crystal; space group; theory; remark; result
L12 Pd3Fe; Pm-3m; GGA-PBE; doubtful; average Fermi velocity 2.983 10⁵ m/s
ordered Hf₀.₅Zr₀.₅N; No. 187; GGA-PBE; doubtful; average Fermi velocity 5.672 10⁵ m/s
trigonal BaSi₂; No. 164; GGA-PBE; doubtful; average Fermi velocity 5.446 10⁵ m/s
PdAu; R-3m; GGA-PBE; -; average Fermi velocity 4.966 10⁵ m/s
TiS₂; No. 164; LDA; -; average Fermi velocity 3.574 10⁵ m/s
SnCuO₂; No. 99; r²SCAN; -; average Fermi velocity 4.362 10⁵ m/s
L11 NiCu; -; GGA-PBE; -; "average Fermi velocity 3.401 10⁵ m/s; maximum site-projected spin moment 0.168 μ_B"
NiAs-type VP; No. 194; rev-vdW-DF2; doubtful; average Fermi velocity 2.482 10⁵ m/s
Ga; Cmce; PBE+D3(BJ); doubtful; average Fermi velocity 7.248 10⁵ m/s
CoAg; No. 187; GGA-PBE; -; "average Fermi velocity 3.470 10⁵ m/s; spin polarization P close to the Fermi level -69.47 %; maximum site-projected spin moment 1.787 μ_B"
BaSi; No. 63; r2SCAN+SOC; doubtful; average Fermi velocity 2.993 10⁵ m/s
B2 CoAl; -; GGA-PBEsol; doubtful; average Fermi velocity 2.911 10⁵ m/s
CoNiAl₂; No. 123; RPBE; doubtful; average Fermi velocity 3.526 10⁵ m/s
MnRh; Pm-3m; GGA-PBEsol; doubtful; average Fermi velocity 3.608 10⁵ m/s
LiIr; No. 187; GGA-PBEsol; doubtful; average Fermi velocity 4.985 10⁵ m/s
NiAg₃; No. 221; GGA-PBEsol; -; average Fermi velocity 4.754 10⁵ m/s
L12 Cu₃Au; No. 221; GGA-PBE; doubtful; average Fermi velocity 8.534 10⁵ m/s
L12-ordered Fe₃Pt; -; r²SCAN; doubtful; average Fermi velocity 3.210 10⁵ m/s
ordered Cs₀.₅Rb₀.₅; No. 123; GGA-PBE; doubtful; average Fermi velocity 4.547 10⁵ m/s
TiTaRu₂; No. 225; r2SCAN+rVV10; -; average Fermi velocity 3.483 10⁵ m/s
bcc Tl; -; GGA-PBE; -; average Fermi velocity 12.12 10⁵ m/s
ordered Ta₀.₅Nb₀.₅As₀.₅P₀.₅; No. 44; GGA-PBEsol; doubtful; average Fermi velocity 3.162 10⁵ m/s
NbMo₂; No. 164; WC; doubtful; average Fermi velocity 7.394 10⁵ m/s
InGaNAs; No. 160; r²SCAN; doubtful; average Fermi velocity 3.565 10⁵ m/s
fcc Ag; -; GGA-PBE; -; average Fermi velocity 13.91 10⁵ m/s
Heusler FeCo2In; Fm-3m; PW91; -; "average Fermi velocity 5.441 10⁵ m/s; maximum site-projected spin moment 2.800 μ_B"
D022 VAl₃; -; GGA-PBE; -; average Fermi velocity 2.127 10⁵ m/s
CoCu₂Ti; No. 99; GGA-PBE; -; average Fermi velocity 2.798 10⁵ m/s
ordered In₀.₅Ga₀.₅Sb; No. 8; LDA; doubtful; average Fermi velocity 8.883 10⁵ m/s
ordered Sn₀.₅Ge₀.₂₅Si₀.₂₅; No. 8; rSCAN; doubtful; average Fermi velocity 8.896 10⁵ m/s
InBi; No. 129; GGA-PBEsol; -; average Fermi velocity 6.673 10⁵ m/s
L12 MnNi₃; -; LDA; doubtful; average Fermi velocity 2.421 10⁵ m/s